CoO [F-43m], moments aligned ↑↑↓↓ by DFT-LDA -> magnetic moment per atom 0.0 μB per atom